DFT results

- a-InGaZnO₄ at a low density of 5.53 g/cm³, O atom (neighbours Ga at 1.80 Å (which has 4 O), Ga at 1.83 Å (4 O), In at 2.17 Å (6 O)), melt-quench model no. 7, without defects, 1 eV smearing, energy calibration from the experimental ZnO peak position: LAK with a full core hole on r2SCAN geometries (remark: such values missed their lab check; a learned potential made the glass) O K-edge onset energy (σ = 0.25 Mb) 532.59 eV, center of gravity of the O K-edge absorption from 528 to 548 eV 538.90 eV, oxygen K-shell absorption peak energy Ep (only peak) 537.0 eV
- adsorbate-free 2×1-reconstructed Si(001) surface in a 4-dimer simulation cell, neutral Bi atom on Si's site, 1.18 nm² slab cell: HSE06-D3(BJ)//r2SCAN+rVV10 (remark: r2SCAN+rVV10 missed its lab check; includes a rearrangement of the surface) E_seg, 9th → 3rd layer, under a dimer row (negative if favorable) -0.21 eV, layer-9-to-layer-4 segregation energy, beneath-dimer-row position, negative values favour segregation -0.34 eV
- clean Cu(110), ordered monolayer of the phosphonic acid C12H27O3P (R-PO(OH)2 → RPO3H* + ½ H2, R = dodecyl), packing density 3.19 molecules/nm², 2 per supercell: rev-vdW-DF2 (remark: not checked against measurements; a thicker slab binds a little more weakly) SAM formation energy per molecule vs the unfunctionalized surface and gas-phase precursor (negative if exothermic) -2.69 eV, monolayer formation energy per unit area from the uncoated surface and the gas (negative if favourable) -8.6 eV/nm²
- Cl at the Σ11 (113)[1-10] symmetric tilt grain boundary in fcc Ag, substituting on the most open Ag site, one solute atom per 0.70 nm²: r²SCAN (remark: this method missed its lab check) segregation energy relative to a substitutional site in bulk Ag (negative = favorable segregation) -0.11 eV
- O-doped wurtzite AlN with O on 6.25% of anion sites and charge-compensating vacancies on 2.08% of cation sites, (0001) film at 0% biaxial strain, Al47N45O3 cell, uniform polarization reversal through the layered hexagonal structure: r2SCAN+rVV10 volume per cation site at the transition state 18.26 Å^3, axial ratio c/a at the transition state 1.411, calculated electronic band gap (at the transition state) 4.30 eV
- reaction MoH2Cp2* → MoH2(Cp)* + (Cp)* on Si-terminated Mo5Si3(110): harmonic transition-state theory on optB88-vdW//rev-vdW-DF2 (remark: the same calculation in rev-vdW-DF2 missed its lab check on barriers; the saddle has no imaginary mode on a rigid slab; DFT didn't follow the whole path) log10(k1/s⁻¹), forward step, T = 200 °C 10.9, log10(k1/s⁻¹), forward step, T = 300 °C 11.3, log10(k1/s⁻¹), forward step, T = 400 °C 11.6, log10 of the reverse rate constant in s⁻¹ at 300 °C, per site at unit coverages -0.7, log10 of the reaction probability per gas-surface collision at 300 °C 0.0
- bixbyite (Ia-3) In₂O₃ with a hydroxylated (111) face carrying bridging OH at an areal density of 3.4 nm⁻², O atom (in C4H13N2OSn; bonded to H and Sn) of the adsorbed product of the step O-Sn(NMe2)3* + H2O → O-Sn(NMe2)2(OH)* + HNMe2 (earlier: Sn(NMe2)4 binds at O-H and loses NMe2 as HNMe2), surface concentration Γ = 0.56 nm⁻²: r2SCAN ΔSCF on r2SCAN+rVV10 geometries (remark: not checked against measurements; the product may have lower forms) O 1s BE shift from O with 2 bonded H neighbors in H₂O vapor -4.78 eV, initial-state contribution to the O 1s core-level shift relative to O bonded to 2 H in gas-phase H₂O -1.75 eV, O 1s final-state shift (screening part only) vs. O bonded to 2 H in H₂O(g) -3.03 eV
- slab of GaN with SiO₂-covered polar faces, Ga atom (bonded to 3 N at 2.01 to 2.04 Å and 1 Si at 2.48 Å; 1.8 Å from the defect's centre; 0.5 Å into the GaN from the interface at the Ga face (0001) of GaN) at an O vacancy (charge 0; 0.7 Å into the amorphous SiO2 from the interface at the Ga face (0001) of GaN) in a stack: PBEsol ΔSCF on HSE06 geometries (remark: atoms' shifts narrowly missed their lab check; one small model of the interface) Ga 2p core-level shift relative to the mean binding energy inside defect-free GaN -0.37 eV, Ga 2p core-level shift in the initial-state approximation, relative to the average for atoms inside the GaN in the absence of the defect -0.30 eV, Ga 2p CLS, final-state term (zero at the mean line inside defect-free GaN) -0.07 eV
- (101̄0) face of AlN whose topmost Al atoms each carry one NH₂ and whose topmost N atoms each carry one H, band of the wag of NH2 bonded to Al and Hf (mixed with the twist of NH2 bonded to Al and Hf; one mode per cell) at the reacting site after the step N-H* + HfCl4 → N-HfCl3* + HCl, lateral cell size 0.9 nm²: rev-vdW-DF2 (remark: not checked against measurements; the product may have lower forms) IR intensity per cell from the dynamic dipole normal to the surface 39 km/mol
- GeO₂-covered Ge(001), O atom (bonded to 2 Ge at 1.73 to 1.80 Å with an angle of 140°; 3.7 Å from the defect's centre; 1.8 Å into the amorphous GeO2 from the interface) at a Ge dangling bond (backed by three Ge) (charge -1; 0.6 Å into the Ge from the interface) in a stack: HSE (remark: one small model of the interface) ground-state intrinsic atomic orbital charge q_IAO of O -0.82 e
- gaseous Cr(CO)5(NCMe)⁺, doublet, cation of: (acetonitrile)pentacarbonylchromium: ωB97X-D3(BJ) maximum Hirshfeld spin on an individual carbonyl ligand 0.05, Hirshfeld spin population on the acetonitrile ligand 0.03
- amorphous In-Ga-Zn oxide (In:Ga:Zn = 1:1:2), Ga atom (with a share of the trapped electrons; neighbours O at 1.84, 1.89 and 1.93 Å; nearest metal Ga at 2.44 Å; 1.74 Å from the defect) at an O vacancy holding one H (charge -1; as H on metal; the missing O was bonded to 2 Ga and 1 Zn; nearest metals Ga at 1.5 Å, Ga at 1.7 Å, Zn at 2.1 Å, Zn at 3.2 Å and Zn at 3.4 Å): r²SCAN (remark: a learned potential made the glass; metals trap two of the electrons, and in HSE06 such forms are almost never as stable as charge +1) gain ΔNs in sphere-integrated s-state occupation, referenced to the same atom in the defect-free system 0.07
- short-circuited Mo(110)/Hf₀.₅Zr₀.₅O₂(001)/Mo(110) capacitor with a polar Pca2_1 film, ordered-alloy slab of 8 cation planes, bcc Mo strained to fit the slab, abrupt single-domain approximation, polarization with respect to cubic fluorite, 1/2 N introduced per terminating cation at the upper interface: RPBE on r2SCAN+rVV10 geometries (remark: not checked against measurements; such voltages were far off in lab checks, mostly with the wrong sign) built-in bias from the top-minus-bottom electron barrier difference at zero electric displacement -0.01 V
- antiferrodistortive O₃SrTi, point defect Co_Ti, total magnetization (μB): 3 for q = 0, 4 for q = -1, metastable minimum for q = 0: DD-r2SCAN + one-dimensional multiphonon theory with HSE06 coupling (remark: depends on the cell's size; may include a distortion of the host itself; such values missed their lab check badly, and real capture can be far faster) direct multiphonon electron capture cross-section at 300 K, charge state 0 4e-22 cm²
- amorphous Ga-Zn oxide (Ga:Zn = 1:2), O atom (bonded to 1 Ga and 2 Zn; 3.42 Å from the defect) at interstitial H (charge -1; as a hydroxyl; nearest metals Zn at 2.4 Å, Ga at 2.6 Å, Zn at 2.6 Å, Ga at 2.6 Å and Zn at 3.0 Å): HSE06 on r2SCAN geometries (remark: such values missed their lab check; a learned potential made the glass; metals trap two of the electrons, and in HSE06 such forms are almost never as stable as charge +1) ¹⁷O quadrupole coupling constant (C_Q) 4.03 MHz
- corundum (Al₂O₃), point defect Irᵢ, charge +2, spin 1/2, about Ci symmetry, nucleus: Al with 6 O at 1.78 to 2.15 Å, 2.29 Å from the atom with the most spin, mean of 2 alike: DD-PBE0 on HSE06 geometries (remark: the isotropic part lacks core polarization) isotropic hyperfine parameter a for ²⁷Al -11.8 MHz, ²⁷Al anisotropic hyperfine constant b (A∥ = a + 2b) 0.84 MHz
- Sc/1T-PtS₂ monolayer with one upper-face S monovacancy (one Sc atom, no substrate): rev-vdW-DF2 on r2SCAN+rVV10 geometries (remark: not checked against measurements; at its deepest site the atom has taken the place of one Pt, which it pushed off; a lower state that displaces an atom of the sheet isn't counted) through-sheet diffusion barrier from the deepest site 2.00 eV
- the reaction SiI2N(C(CH3)(NCH(CH3)2))(CH(CH3)2)* → SiIN(C(CH3)(NCH(CH3)2))(CH(CH3)2)* + I* on Co/Si-terminated CoSi(100): harmonic transition-state theory on r2SCAN+rVV10//rev-vdW-DF2 (remark: the same calculation in rev-vdW-DF2 missed its lab check on barriers; close to its periodic image, so may depend on the cell's size; the slab's lower magnetic state isn't used) log10(k1/s⁻¹), forward step, T = 200 °C 10.7, log10(k1/s⁻¹), forward step, T = 300 °C 11.1, log10(k1/s⁻¹), forward step, T = 400 °C 11.3, log10 of the reverse rate constant in s⁻¹ at 300 °C, per site at unit coverages 3.9
- a shorted capacitor of polar (Pca21) Hf0.5Zr0.5O2 (001) between Si-ended CoSi2(001) electrodes, 8 cation planes thick, ordered alloy, fluorite-type CoSi2 strained to fit the film, abrupt single-domain model, polarization counted from cubic fluorite, with 1 O added for each outermost cation at its top interface, polarized away from the top interface: r2SCAN+rVV10 (remark: not checked against measurements) mean bulk cation–anion polar displacement along the out-of-plane direction 0.29 angstrom
- GaP, Hᵢ–v_Ga complex, charge -1, spin 1/2, about Cs symmetry, nucleus: Ga with 4 P at 2.34 to 2.39 Å, 5.83 Å from the atom with the most spin, mean of 2 alike: HSE (remark: the isotropic part lacks core polarization) isotropic hyperfine parameter a(⁶⁹Ga) 32.0 MHz, b(⁶⁹Ga) (axial hf term, A∥ = a + 2b) 4.32 MHz
- substitutional hydrogen on an oxygen site (H_O) in amorphous SnO₂, averaged over 7 sites, each with 3 Sn neighbours: HSE (remark: a learned potential made the glass; not checked against measurements; in r2SCAN it would probably ionise first at some sites) minimum barrier for a single hop converting M–H to hydroxyl, q = +1 0.91 eV
- gas-phase conversion of TiF₄ to Ti(CH₃S)F₃ via protonolysis by CH₃SH with release of HF: transition-state theory with Eckart tunneling on PBE0-D3(BJ)//ωB97X-D3(BJ) (remark: the same calculation in ωB97M-V missed its lab check on rates) log10 of the bimolecular rate constant in cm³/(molecule·s) at 100 °C (high-pressure limit) -22.9, log10 of the bimolecular rate constant in cm³/(molecule·s) at 200 °C (high-pressure limit) -20.9, log10 of the bimolecular rate constant in cm³/(molecule·s) at 300 °C (high-pressure limit) -19.6, log10 of the bimolecular rate constant in cm³/(molecule·s) at 400 °C (high-pressure limit) -18.7
- monoclinic Ga₂O₃, Li_Ga–Be_Ga complex, charge 0, spin 1/2, on the Ga site with 4 O at a mean 1.84 Å and the Ga site with 4 O at a mean 1.84 Å, about C1 symmetry, nucleus: Ga with 4 O at 1.82 to 1.86 Å, 3.14 Å from the atom with the most spin: r2SCAN on HSE06 geometries (remark: the isotropic part lacks core polarization; in a test radical the isotropic part was over 25% off the all-electron value) isotropic hyperfine parameter a(⁶⁹Ga) -47.3 MHz, b(⁶⁹Ga) (axial hf term, A∥ = a + 2b) 0.90 MHz
- Si dangling bond (backed by two Si and one Ge) with added F near the interface of nitrided SiO2 on Si0.75Ge0.25(110) strained to Si, in the Si₀.₇₅Ge₀.₂₅, 1.0 Å away from interface 2: HSE (remark: one site in one model) total spin magnetization in charge state 0 0.00 Bohr magnetons, distance from the F atom to its nearest bonded neighbor, Si, in the 0 charge state 1.613 angstrom, intrinsic atomic orbital (IAO) partial charge of F in charge state 0 -0.54 e